DFT results

Task: estimate the transition-state theory on rev-vdW-DF2//r2SCAN+rVV10 result for the reaction O-H* + MoCl5 → O-MoCl4* + HCl at a full inhibitor layer of pinacolborane (bound by HBpin + H* → BC6H12O2* + H2; 2.8 per nm²), less one molecule per cell, on amorphous SiO2 surface bearing 4.1 OH groups per nm² (A = 1.45 nm², P = 10 Pa) (remark: not checked against measurements; one patch of a glass that a learned potential made; the slab has a lower form; with estimated vibrations).
Answer: Arrhenius activation energy of the reaction from the adsorbed state (400 °C) 0.97 eV, log10 of the rate constant of the reaction from the adsorbed state in s⁻¹ (400 °C) 4.8, log10 of the reverse rate constant in s⁻¹ (400 °C) 8.7, Arrhenius activation energy of desorption of the gaseous product (400 °C) 0.24 eV, log10 of the rate constant of desorption of the gaseous product in s⁻¹ (400 °C) 12.5 and log10 of the reaction probability per collision (400 °C) -7.8

Q: What does transition-state theory on optB88-vdW//r2SCAN+rVV10 give for the reaction [C5H7O2]* + WCl5 → Cl* + [C5H7O2]WCl4* at a full inhibitor layer of acetylacetone (enol) (bound by Hacac → C5H7O2* + ½ H2; 3.4 per nm²) on TiN (100), bare (A = 1.78 nm², P = 10 Pa) (remark: not checked against measurements; each molecule is taken to wait as the bound ion; the adsorbed precursor is ionized, so this holds only at about one per cell; with estimated vibrations)?
A: The Arrhenius activation energy of the reaction from the adsorbed state (400 °C) is 2.24 eV, the log10 of the rate constant of the reaction from the adsorbed state in s⁻¹ (400 °C) is -6.2 and the log10 of the forward rate per site in s⁻¹, ignoring the reverse reaction (400 °C) is -7.9.

Task: estimate the transition-state theory on optB88-vdW//r2SCAN+rVV10 result for the reaction O-H* + Ti(NMe2)4 → O-Ti(NMe2)3* + HNMe2 (Ti(NMe2)4 = tetrakis(dimethylamido)titanium) on amorphous Al2O3 with 7.2 OH per nm² (1.11 nm² cell, gas at 10 Pa) (remark: r2SCAN+rVV10 missed its lab check on sticking probabilities; one patch of a glass that a learned potential made; other bonds change too; the slab has a lower form).
Answer: Arrhenius activation energy of the reaction from the adsorbed state (250 °C) 0.27 eV, log10 of the rate constant of the reaction from the adsorbed state in s⁻¹ (250 °C) 8.8, log10 of the reverse rate constant in s⁻¹ (250 °C) 11.4 and log10 of the reaction probability per collision (250 °C) 0.0

Task: estimate the transition-state theory on HSE06-D3(BJ)//r2SCAN+rVV10 result for the reaction Hf(NMe2)4 → HfC8H24N4(H)* (in which the surface's O-H bond parts, with what it took from the surface in brackets; Hf(NMe2)4 = tetrakis(dimethylamido)hafnium) at a full inhibitor layer of trimethoxy(phenyl)silane (bound by SiPh(OMe)3 + H* → SiC8H11O2* + CH4O; 2.5 per nm²) on amorphous HfO2 surface bearing 6.7 OH groups per nm² (A = 1.19 nm², P = 10 Pa) (remark: not checked against measurements; a surface atom is drawn up, over an unknown barrier; an unconfirmed saddle; one patch of a glass that a learned potential made; with estimated vibrations).
Answer: Arrhenius activation energy of the reaction from the adsorbed state (250 °C) 1.78 eV, log10 of the rate constant of the reaction from the adsorbed state in s⁻¹ (250 °C) -7.2 and log10 of the forward rate per site in s⁻¹, ignoring the reverse reaction (250 °C) -17.3

Task: estimate the transition-state theory on rev-vdW-DF2//r2SCAN+rVV10 result for the reaction Ta(NtBu)(NMe2)3 → C10H26N4Ta* + H* (by C-H scission; Ta(NtBu)(NMe2)3 = (tert-butylimido)tris(dimethylamido)tantalum) at a full inhibitor layer of butanethiol (bound by BuSH → C4H9* + S* + ½ H2; 2.7 per nm²) on W(110) (clean surface) (A = 1.48 nm², P = 10 Pa) (remark: not checked against measurements; with estimated vibrations).
Answer: Arrhenius activation energy of the reaction from the adsorbed state (250 °C) 1.09 eV, log10 of the rate constant of the reaction from the adsorbed state in s⁻¹ (250 °C) -1.4, log10 of the reverse rate constant in s⁻¹ (250 °C) 9.5 and log10 of the reaction probability per collision (250 °C) -14.3

Q: What does transition-state theory on HSE06-D3(BJ)//r2SCAN+rVV10 give for the reaction NH2* + Si(OH)(OtBu)3 → C12H27O4Si* + NH3 (Si(OH)(OtBu)3 = tris(tert-butoxy)(hydroxy)silane) on amorphous Si3N4 with 4.3 NH2 and 4.3 NH per 100 Å² of surface (A = 1.16 nm², P = 10 Pa) (remark: r2SCAN+rVV10 missed its lab check on sticking probabilities; a lower path may exist; crowded by its periodic images; its edge-sharing tetrahedra may be unusually reactive; one patch of a glass that a learned potential made; the slab has a lower form; with estimated vibrations)?
A: The Arrhenius activation energy of the reaction from the adsorbed state (250 °C) is 1.29 eV, the log10 of the rate constant of the reaction from the adsorbed state in s⁻¹ (250 °C) is -1.3, the log10 of the reverse rate constant in s⁻¹ (250 °C) is -0.1 and the log10 of the reaction probability per collision (250 °C) is -6.6.

Q: What does transition-state theory on r2SCAN+rVV10 give for the reaction Hf(NMe2)4 → C8H23HfN4* + H* (by C-H scission; Hf(NMe2)4 = tetrakis(dimethylamido)hafnium) at a full inhibitor layer of 3-hexyne (bound by hexyne → C6H9* + H*; 2.6 per nm²), less one molecule per cell, on bare C54-TiSi2(001) (1.57 nm² cell, gas at 10 Pa) (remark: not checked against measurements; from a constrained structure, not a true saddle; the slab has a lower form; with estimated vibrations)?
A: The Arrhenius activation energy of the reaction from the adsorbed state (250 °C) is 1.34 eV, the log10 of the prefactor of the reaction from the adsorbed state in s⁻¹ (250 °C) is 13.1, the log10 of the rate constant of the reaction from the adsorbed state in s⁻¹ (250 °C) is 0.2, the log10 of the reverse rate constant in s⁻¹ (250 °C) is 0.8 and the log10 of the reaction probability per collision (250 °C) is -5.9.

Task: estimate the transition-state theory on optB88-vdW//r2SCAN+rVV10 result for the reaction Ru(EtCp)2 → C14H17Ru* + H* (by C-H scission, on the surface's metal atoms; Ru(EtCp)2 = bis(ethylcyclopentadienyl)ruthenium) on Ru(0001), with a quarter layer of O in hcp hollows (2×2) (1.01 nm² cell, gas at 10 Pa) (remark: r2SCAN+rVV10 missed its lab check on sticking probabilities; crowded by its periodic images).
Answer: Arrhenius activation energy of the reaction from the adsorbed state (250 °C) 0.32 eV and log10 of the rate constant of the reaction from the adsorbed state in s⁻¹ (250 °C) 10.6

Task: estimate the transition-state theory on r2SCAN+rVV10 result for the reaction Hf(OiPr)4 → C12H27HfO4* + H* (by C-H scission; Hf(OiPr)4 = tetraisopropoxohafnium) on Mo(110) (clean surface) (A = 1.54 nm², P = 10 Pa) (remark: this method missed its lab check on sticking probabilities; with estimated vibrations).
Answer: Arrhenius activation energy of the reaction from the adsorbed state (250 °C) 0.47 eV, log10 of the prefactor of the reaction from the adsorbed state in s⁻¹ (250 °C) 12.6, log10 of the rate constant of the reaction from the adsorbed state in s⁻¹ (250 °C) 8.1, log10 of the reverse rate constant in s⁻¹ (250 °C) 0.3 and log10 of the reaction probability per collision (250 °C) 0.0

Task: estimate the transition-state theory on r2SCAN+rVV10 result for the reaction Hf(NMe2)4 → C8H23HfN4* + H* (by C-H scission; Hf(NMe2)4 = tetrakis(dimethylamido)hafnium) at a full inhibitor layer of 2,2,6,6-tetramethyl-3,5-heptanedione (enol) (bound by Hthd → C11H19O2* + ½ H2; 1.3 per nm²), less one molecule per cell, on Cu(111) (clean surface) (A = 1.48 nm², P = 10 Pa) (remark: not checked against measurements; with estimated vibrations).
Answer: Arrhenius activation energy of the reaction from the adsorbed state (250 °C) 0.93 eV, log10 of the prefactor of the reaction from the adsorbed state in s⁻¹ (250 °C) 13.1, log10 of the rate constant of the reaction from the adsorbed state in s⁻¹ (250 °C) 4.1, log10 of the reverse rate constant in s⁻¹ (250 °C) 6.3 and log10 of the reaction probability per collision (250 °C) -0.8

Task: estimate the transition-state theory on optB88-vdW//r2SCAN+rVV10 result for the reaction Si-H* + RuCpEt(CO)2 → Si-RuEt(CO)2* + CpH (RuCpEt(CO)2 = dicarbonyl(cyclopentadienyl)(ethyl)ruthenium) on Si(100)-(2×1) with two H per dimer, one on each dimer atom (A = 1.18 nm², P = 10 Pa) (remark: r2SCAN+rVV10 missed its lab check on sticking probabilities).
Answer: Arrhenius activation energy of the reaction from the adsorbed state (250 °C) 1.75 eV, log10 of the rate constant of the reaction from the adsorbed state in s⁻¹ (250 °C) -3.6, log10 of the reverse rate constant in s⁻¹ (250 °C) 6.7 and log10 of the reaction probability per collision (250 °C) -15.6

Task: estimate the transition-state theory on optB88-vdW//r2SCAN+rVV10 result for the reaction Ru(tmm)(CO)3 → Ru(tmm)(CO)2* + CO (Ru(tmm)(CO)3 = tricarbonyl(trimethylenemethane)ruthenium) at a full inhibitor layer of 3-hexyne (bound by hexyne + H* → C6H11*; 2.8 per nm²) on Cu2O(100) with 5.6 bridging OH per nm² (a model of copper's native oxide) (1.43 nm² cell, gas at 10 Pa) (remark: not checked against measurements; a higher saddle may lie on the way; an unconfirmed saddle; with estimated vibrations).
Answer: Arrhenius activation energy of the reaction from the adsorbed state (250 °C) 2.63 eV, log10 of the rate constant of the reaction from the adsorbed state in s⁻¹ (250 °C) -12.9, log10 of the reverse rate constant in s⁻¹ (250 °C) 13.0 and log10 of the reaction probability per collision (250 °C) -25.2